DFT results

Formula  System  Functional  Average H–Si bond length (4 bonds of the defect H, 96-site supercell, single k-point) [Å]
4H-SiC  H interstitial, polytype 4H, total charge Q = -1, local symmetry C_3v  HSE06 at r2SCAN's lattice  1.810